C on the Si site at the (111) twin boundary in MnP-type NiSi, solute coverage of 0.88 nm⁻² by r²SCAN (remark: not checked against measurements) => lowest segregation energy relative to the same kind of site in bulk NiSi (negative if bound) -1.15 eV